Simulation summary

Calculations on Fe3 Pd5 (space group Cmmm) (AFM stacking of FM (100) layers) with LAK yield a magnetic moment of 0.00 μ_B/atom.
With MS0, we obtain for Mn1 Rh2 Ti1 (space group P4/mmm) (remark: not the ground state) a magnetic moment of 1.16 μ_B/atom.
With rVV10, we obtain for Fe6Co (space group R-3m) (at 4.5 GPa) a magnetic moment of 2.21 μ_B/atom.
Calculations on C₁₀H₂₄Cu₂N₄O₈ (space group P1̄) with r2SCAN+D4 (remark: not the ground state) yield a magnetic moment of 0.04 μ_B/atom.
With HSE, we obtain for Mn1 O4 Ti1 (space group P2₁/c) a magnetic moment of 0.00 μ_B/atom.
With DD-r2SCANH, we obtain for Be1 Mn1 O2 (space group I4̄2d) (constrained to the BeMgO₂ lattice) a magnetic moment of 1.25 μ_B/atom.
With GGA-PBEsol, we obtain for Ag1 Cu1 Ni12 Pd2 (space group Cmmm) (remark: doubtful: two programs disagree under PBEsol) a magnetic moment of 0.48 μ_B/atom.
With GGA-PBEsol, we obtain for Fe2 Ir1 Zn1 (space group Cmmm) (parallel spins) a magnetic moment of 1.22 μ_B/atom.
Calculations on Dy1 Ga4 Lu1 Ni2 (space group Amm2) with GGA-PBEsol (remark: not the ground state) yield a magnetic moment of 0.62 μ_B/atom.
With r²SCAN, we obtain for La1 Mg2 Nd1 (space group Fm3̄m) (remark: not the ground state) a magnetic moment of 1.15 μ_B/atom.
With LDA, we obtain for Ba3FeRuO8 (space group R3m) a magnetic moment of 0.36 μ_B/atom.
With r2SCAN+rVV10, we obtain for Co5 Fe2 Mn1 Pt2 (space group P4mm) a magnetic moment of 1.89 μ_B/atom.